At the DFT (LDA) level, Bi3GaAl2Cd3Te3 (Cm, #8) shows an enthalpy of mixing ΔH_mix from the R3m end members CdAlBiTe and CdGaBiTe of 1.298 meV atom⁻¹.